Calculated properties

r2SCAN+SOC gives the (0 0 1) facet of orthorhombic HfZrCuSi4 [Cmcm, orthorhombic] (9.1 Å thick) a DOS near E_F (about ±0.2 eV) of 0.423 states/eV per atom.
HSE predicts that Ca3ZnAl3Sn2 [P-62m] has a DOS near E_F (about ±0.2 eV) of 0.304 states/eV per atom.
WC gives monoclinic AlSb [Cm, monoclinic] (remark: doubtful) a DOS near E_F (about ±0.2 eV) of 0.289 states/eV per atom.
MS-PBEl gives tetragonal SrNbIr [P4/nmm, tetragonal] a DOS near E_F (about ±0.2 eV) of 0.764 states/eV per atom.
r2SCAN+rVV10 gives CaAg2Ge2 [I4/mmm] a DOS near E_F (about ±0.2 eV) of 0.283 states/eV per atom.
LDA gives tetragonal Sc5RuAl4 [P4/mmm, tetragonal] a DOS near E_F (about ±0.2 eV) of 0.397 states/eV per atom.
GGA-PBEsol predicts that the (1 0 0) facet of tetragonal Pd3Au [I4/mmm, tetragonal] (7.9 Å thick) has a DOS near E_F (about ±0.2 eV) of 1.683 states/eV per atom.
HISS predicts that tetragonal Ca2Pd3 [P4/mbm, tetragonal] (remark: doubtful) has a DOS near E_F (about ±0.2 eV) of 0.240 states/eV per atom.
vdW-DF2 predicts that a (10-10)-oriented film of SrLa2Cu6 (t_film ≈ 13 Å, surface ∥ parent {11-20}_hex, Ag replacing the outermost Cu) has a DOS near E_F (about ±0.2 eV) of 0.746 states/eV per atom.
vdW-DF predicts that the (1 0 0) facet of tetragonal TiBi4 [P4/mcc, tetragonal] (13.9 Å thick) (remark: doubtful) has a DOS near E_F (about ±0.2 eV) of 0.905 states/eV per atom.
GGA-PBEsol gives the (1 0 1) facet of tetragonal CuAl5 [P4/mmm, tetragonal] (10.9 Å thick) (remark: doubtful) a DOS near E_F (about ±0.2 eV) of 0.368 states/eV per atom.
r²SCAN gives the (1 0 0) facet of orthorhombic Ni3CuAl2 [Cmmm, orthorhombic] (6.9 Å thick) a DOS near E_F (about ±0.2 eV) of 0.662 states/eV per atom.
LDA predicts that the (11-20) facet of rhombohedral Ti6GaN [R-3, rhombohedral] (11.5 Å thick) has a DOS near E_F (about ±0.2 eV) of 1.263 states/eV per atom.
HSE gives the (10-10) surface of Ca3Au2AgIn3 [P-62m] (20.5 Å film) (remark: doubtful) a DOS near E_F (about ±0.2 eV) of 0.371 states/eV per atom.
LDA predicts that rhombohedral Ir2Ni3 [R-3m, rhombohedral] has a DOS near E_F (about ±0.2 eV) of 1.831 states/eV per atom, a spin polarization P close to the Fermi level of -9.90 % and a largest atomic spin magnetic moment of 0.258 μ_B.
r2SCAN+D3(BJ)+SOC gives the (0 1 0) facet of orthorhombic La5RuSn2 [Pbam, orthorhombic] (12.5 Å thick) a DOS near E_F (about ±0.2 eV) of 0.930 states/eV per atom.
r2SCAN+D4 predicts that the (1 1 0) facet of tetragonal Ag3Cu2 [I4/mmm, tetragonal] (5.9 Å thick) (remark: doubtful) has a DOS near E_F (about ±0.2 eV) of 0.325 states/eV per atom.
HSE gives a (0001)-oriented film of V2Ru (approximately 13 Å thick, {111} in cubic notation) a DOS near E_F (about ±0.2 eV) of 0.516 states/eV per atom.
LDA predicts that the (0 1 0) facet of orthorhombic SrPtZn [Pnma, orthorhombic] (8.9 Å thick) (remark: doubtful) has a DOS near E_F (about ±0.2 eV) of 0.396 states/eV per atom.
mBEEF gives a sheet of MoVTe4 [Cm] (2 layers) a DOS near E_F (about ±0.2 eV) of 0.488 states/eV per atom.
GAM predicts that the (100) surface of Y3Ge2 [P4/mbm] (3.8 Å film) has a DOS near E_F (about ±0.2 eV) of 1.662 states/eV per atom.
LDA gives the (0001) surface of Ag3Sn [P63/mmc] (7.1 Å film) (remark: doubtful: the k-mesh, or the interpolation on it, may be too coarse) a DOS near E_F (about ±0.2 eV) of 0.344 states/eV per atom.
HISS predicts that the (10-10) facet of hexagonal MnCoGe [P6_3/mmc, hexagonal] (10.4 Å thick) has a DOS near E_F (about ±0.2 eV) of 0.271 states/eV per atom, a spin polarization P close to the Fermi level of -26.07 % and a largest atomic spin magnetic moment of 4.007 μ_B.
r²SCAN predicts that the (11-20) facet of hexagonal CaPtAs [P-6m2, hexagonal] (6.3 Å thick) has a DOS near E_F (about ±0.2 eV) of 0.327 states/eV per atom.
AM05 gives the (11-20) surface of LaInAl [P-6m2] (9.5 Å film) a DOS near E_F (about ±0.2 eV) of 0.827 states/eV per atom.
r2SCAN+D4 gives the (1 1 0) facet of monoclinic CaAuInGa [C2/m, monoclinic] (8.2 Å thick) (remark: doubtful) a DOS near E_F (about ±0.2 eV) of 0.417 states/eV per atom.
HSE predicts that the (0 0 1) facet of orthorhombic TaPt2 [Immm, orthorhombic] (12.7 Å thick) has a DOS near E_F (about ±0.2 eV) of 0.685 states/eV per atom.
r2SCAN+SOC predicts that the (10-10) facet of trigonal La2Ir [P-3m1, trigonal] (14.6 Å thick) has a DOS near E_F (about ±0.2 eV) of 0.950 states/eV per atom.
v2-sregTM predicts that the (100) surface of Pd8SbP2 [C2/m] (7.1 Å film) has a DOS near E_F (about ±0.2 eV) of 0.530 states/eV per atom.
GGA-PBEsol predicts that the (1 1 0) facet of tetragonal CrZn4 [I4/m, tetragonal] (8.4 Å thick) has a DOS near E_F (about ±0.2 eV) of 0.384 states/eV per atom and a largest atomic spin magnetic moment of 3.159 μ_B.
GGA-PBEsol gives the (10-10) surface of Y3Ir2NiAl3 [P-62m] (6.0 Å film) a DOS near E_F (about ±0.2 eV) of 0.713 states/eV per atom.
GGA-PBEsol predicts that the (110) surface of V5Sb4 [I4/m] (6.9 Å film) has a DOS near E_F (about ±0.2 eV) of 0.686 states/eV per atom.